Computed values

| compound | space group | theory | result |
|---|---|---|---|
| TiRhCuZn | I-4m2 | r2SCAN | reflectance trough wavelength 400 nm; reflectivity at the dip 50 % |
| Ge$_{6}$Mn$_{4}$Zr | #42 | r2SCAN | formation energy -0.04 eV per atom |